Computed values

1. Ba1 Ge3 Mg4 in P4/mmm, #123, neutral Ge self-interstitial, 32-atom supercell, referenced to the pure elements: MACE-MPA-0 (machine-learned potential) defect formation energy 1.0 eV